{"formula": "WNb5C6", "sg": "P-6m2", "xc": "SevenNet-l3i5 (machine-learned potential)", "E_form [eV/atom]": -0.1}